Calculated properties

Crystal & Symmetry & Method & V/N [Å3/atom] \\
\hline
rhombohedral Ag1 Co1 O2 & R-3m & MACE-MPA-0+D3(BJ) (machine-learned potential) & 11 \\